Computed values

According to DD-PBE0 on HSE06 geometries, the complex formed by a substitutional aluminum impurity at the hafnium site and interstitial hydrogen (Al_{Hf}–H_{i}) in ordered Hf0.5Zr0.5O2 (Pc) (polar orthorhombic phase, Hf and Zr in alternate (001) planes, charge -1, spin 1/2, about C1 symmetry, nucleus: Zr with 7 O at 2.07 to 2.25 Å, 3.54 Å from the atom with the most spin) (remark: not checked against measurements; this charge is never the stable one) has a ⁹¹Zr quadrupole coupling constant CQ of -25.6 MHz. At the DD-PBE0 on HSE06 geometries level, the complex formed by a substitutional lanthanum impurity at the zirconium site and interstitial hydrogen (La_{Zr}–H_{i}) in monoclinic ZrO2 (P21/c) (charge -1, spin 1/2, about C1 symmetry, nucleus: Zr with 7 O at 2.09 to 2.27 Å, 3.32 Å from the atom with the most spin) (remark: not checked against measurements; this charge is never the stable one; the sign means little, as η is near 1) shows a ⁹¹Zr quadrupole coupling constant CQ of -18.7 MHz. According to HSE, the complex formed by a substitutional lanthanum impurity at the hafnium site and a substitutional zirconium impurity at the hafnium site (LaHf–ZrHf) in baddeleyite-type HfO2 (charge 0, spin 1/2, about C1 symmetry, nucleus: Zr with 7 O at 1.97 to 2.27 Å, part of the defect, 3.89 Å from the atom with the most spin) has a ⁹¹Zr quadrupole coupling constant CQ of 31.1 MHz, an asymmetry of the EFG tensor of 0.73 and a spin density integrated over the atom's Voronoi cell of 0.000 electrons.